DFT results

| Compound | Space group | System | Theory | Result | experiment |
|---|---|---|---|---|---|
| YBaKF6 | No. 216 | - | r2SCAN | net magnetic moment μ 0.00 μB/atom | - |
| Pb4NiCs | No. 140 | - | r2SCAN | cell volume per atom 33.8 A^3/atom | - |
| AgLiO2 | No. 131 | - | r2SCAN | net magnetic moment μ 0.00 μB/atom | - |
| Co8Ni3Cu3 | P4/mmm | u: 7.3, double counting: fixed, kelvin: 600 | PBEsol+DMFT at 600 K with U = 7.3 eV and a fixed double counting | share of the density of states projected onto magnetic ions at the poorer gap edge in dynamical mean-field theory (0 if there is no gap or a wide band sets it) 0.0 % | - |
| Pb2Ni5O12 | P2/m | - | r²SCAN+rVV10 | largest site-resolved magnetic moment 1.58 μ_B; magnetic polarization J 0.00 T; min(E_non-FM) − EFM -5 meV per magnetic atom | - |
| Co2MnSc3C3 | No. 66 | - | r2SCAN | formation energy from the elements -0.37 eV/atom | - |
| Tl4Cs2Se3 | No. 12 | - | r²SCAN+rVV10 | net magnetic moment μ 0.00 μB/atom | - |
| Ni4MgLi3O8 | No. 166 | - | r2SCAN | cell volume per atom 8.6 A^3/atom | - |
| CrNiMg5LiO8 | No. 71 | - | r²SCAN+rVV10 | net magnetic moment μ 0.31 μB/atom | - |
| Tl2PoSe4 | No. 12 | - | HSE06 | computed energy band gap 0.97 eV | - |
| Mn3Li5F12 | No. 2 | - | r2SCAN | largest site-resolved magnetic moment 3.97 μ_B; magnetic polarization J 0.00 T; min(E_non-FM) − EFM -4 meV per magnetic atom | - |
| Zn2SrGe2 | No. 139 | - | r2SCAN | cell volume per atom 20.3 A^3/atom | - |
| WCs2Se4 | No. 227 | - | r2SCAN | formation energy from the elements -0.92 eV/atom | - |
| Mn3CrN | No. 123 | - | PBE | largest site-resolved magnetic moment 3.08 μ_B; magnetic polarization J 0.14 T; magnitude of the spin polarization at the Fermi level 60 % | - |
| CrV5O10 | P-1 | - | r²SCAN+U | volumetric mass density 4.74 g/cm³ | - |
| SnAuLa | No. 216 | - | HSE06 | computed minimum direct band gap 0.86 eV | - |
| NiReB | No. 62 | - | r2SCAN | B0 343 GPa | - |
| BaLiP7 | No. 2 | - | r2SCAN | cell volume per atom 27.5 A^3/atom | - |
| ReVB | No. 63 | - | PBE | formation energy from the elements -0.55 eV/atom | - |
| vanadium phosphorus trisulfide | No. 148 | element: V | PBEsol+U+V | average linear-response Hubbard U 6.13 eV; mean extended Hubbard parameter V for metal–ligand pairs (linear response) 0.51 eV; fraction of d character at the top of the valence band in PBEsol+U+V 19 % | - |
| FeMnTi2 | No. 225 | - | r2SCAN | cell volume per atom 14.1 A^3/atom | - |
| lutetium oxide hydroxide | No. 62 | - | r²SCAN+D4 | computed energy band gap 4.42 eV | - |
| AuRbI2 | No. 121 | - | HSE06 | computed energy band gap 3.25 eV | - |
| AlNi2 | No. 62 | - | r2SCAN | net magnetic moment μ 0.00 μB/atom | - |
| SnSr | No. 63 | - | PBE | formation energy from the elements -0.68 eV/atom | - |
| Sr2RaTeO6 | No. 146 | - | r2SCAN | net magnetic moment μ 0.00 μB/atom | - |
| HgPt2O4 | I41/a | no spin | r²SCAN+D4 | volumetric mass density 12.41 g/cm³; total density of states (TDOS) at EF 0.395 per eV per atom | - |
| boric oxide | No. 5 | no spin | PBE | computed energy band gap 6.54 eV | B2O3 (amorphous): optical gap 7.2 eV (UV absorption edge) |
| VRuF6 | No. 2 | - | r²SCAN+U | computed minimum direct band gap 0.67 eV | - |
| FeCuNa2F6 | No. 225 | - | r²SCAN+U | magnetic polarization J 0.00 T; min(E_non-FM) − EFM -11 meV per magnetic atom | - |
| Si2O3ClF | No. 143 | - | r²SCAN+rVV10 | computed offset of the lowest direct gap above the band gap Eg in a free-standing single layer 0.00 eV; IP of the freestanding monolayer 8.90 eV; ΔE_vac across an isolated layer 0.48 eV; computed Eg(monolayer) − Eg(bulk) 0.52 eV; isolated-layer net areal moment density m/A 0 μB per nm² | - |
| Sc3BC4 | No. 71 | - | r2SCAN | formation energy from the elements -0.28 eV/atom | - |